First-principles data

Calculations on zinc silicon nitride in R-3m with PBEsol yield a lowest zone-center optical phonon frequency (negative if imaginary) of 96.19 cm^-1, a mean high-frequency relative permittivity of 6.739, an isotropically averaged refractive index n(λ → ∞) of 2.596 and a Δn (ne − no) of 0.160. In the lab, ZnSiN2 (Pna21) shows a refractive index of 2.179 (film, at 676.4 nm, in the basal plane, TE min guided mode, assumed to be n_x).
Calculations on rutile tin dioxide (at 5 GPa) with r2SCAN yield a lowest zone-center optical phonon frequency (negative if imaginary) of 98.03 cm^-1.
With PBEsol, we obtain for an ultrathin sheet of AgBiCl4 (on the lattice of NaBiCl4) a lowest zone-center optical phonon frequency (negative if imaginary) of 23.89 cm^-1.
With PBE, we obtain for an ultrathin sheet of indium monotelluride (+2% biaxial strain in its plane) a lowest zone-center optical phonon frequency (negative if imaginary) of 31.00 cm^-1.
With PET-OMAD-S (machine-learned potential), we obtain for an ultrathin sheet of tantalum disulfide (on the lattice of HfS2) a lowest zone-center optical phonon frequency (negative if imaginary) of 170.8 cm^-1.
Calculations on Pb2ZnH6 in I4/mmm with PET-OMAD-S (machine-learned potential) yield a lowest zone-center optical phonon frequency (negative if imaginary) of -262.7 cm^-1.
Calculations on SiSn in F-43m (+2% uniaxial strain along [111]) with GFN1-xTB (tight binding) yield a lowest zone-center optical phonon frequency (negative if imaginary) of 354.8 cm^-1.
With PBEsol, we obtain for alumina in R3m a lowest zone-center optical phonon frequency (negative if imaginary) of 224.6 cm^-1.
Calculations on HfTa3Si3Ge in Pm with MACE-MPA-0 (machine-learned potential) yield a lowest zone-center optical phonon frequency (negative if imaginary) of 86.35 cm^-1.
Calculations on CoRh2Ni3Al6 in Pmm2 with SevenNet-0 (machine-learned potential) yield a lowest zone-center optical phonon frequency (negative if imaginary) of 91.22 cm^-1.
With MACE-MPA-0+D3(BJ) (machine-learned potential), we obtain for BiIn2GaO6 in R3 a lowest zone-center optical phonon frequency (negative if imaginary) of 105.5 cm^-1.
Calculations on Cu3TeS3Cl in R3m (-0.5% biaxial strain in the (11-20) plane) with PBE yield a lowest zone-center optical phonon frequency (negative if imaginary) of 53.77 cm^-1.
Calculations on Ta4InTe4Se4 in F-43m with MACE-MPA-0 (machine-learned potential) yield a lowest zone-center optical phonon frequency (negative if imaginary) of 44.71 cm^-1.
Calculations on Cd2AsBr in P3m1 with LDA yield a lowest zone-center optical phonon frequency (negative if imaginary) of 28.48 cm^-1.
With SevenNet-0 (machine-learned potential), we obtain for Cs2Pb2Br3I3 in Pmmm a lowest zone-center optical phonon frequency (negative if imaginary) of -27.64 cm^-1.
Calculations on InScAl2N4 in P-42m with PET-OMat-S (machine-learned potential) yield a lowest zone-center optical phonon frequency (negative if imaginary) of 174.7 cm^-1.
With SevenNet-l3i5 (machine-learned potential), we obtain for Li2TaNbS6 in P4/m a lowest zone-center optical phonon frequency (negative if imaginary) of -120.7 cm^-1.
Calculations on Sc2InN3 in Immm (-1.2% biaxial strain in the (001) plane) with PBEsol yield a lowest zone-center optical phonon frequency (negative if imaginary) of 136.0 cm^-1, a mean high-frequency relative permittivity of 9.482 and an isotropically averaged refractive index n(λ → ∞) of 3.079.
Calculations on wurtzite boron phosphide in P6_3mc with LDA yield a lowest zone-center optical phonon frequency (negative if imaginary) of 212.9 cm^-1.
With PET-MAD-S 1.6+D3(BJ) (machine-learned potential), we obtain for Ga4TeSeS2 in P3m1 (-3% biaxial strain in the (0001) plane, other dimensions held) a lowest zone-center optical phonon frequency (negative if imaginary) of 22.88 cm^-1.
With PBEsol, we obtain for K4PbP2 in R-3m a lowest zone-center optical phonon frequency (negative if imaginary) of -120.3 cm^-1.
With MACE-MPA-0 (machine-learned potential), we obtain for ZrMoC2 in P4/mmm a lowest zone-center optical phonon frequency (negative if imaginary) of -109.5 cm^-1.
Calculations on an ultrathin sheet of bismuth telluride with PBE yield a lowest zone-center optical phonon frequency (negative if imaginary) of 35.00 cm^-1.
Calculations on wurtzite mercury telluride (+2.4% biaxial strain in the (11-20) plane) with SevenNet-l3i5 (machine-learned potential) yield a lowest zone-center optical phonon frequency (negative if imaginary) of 22.80 cm^-1.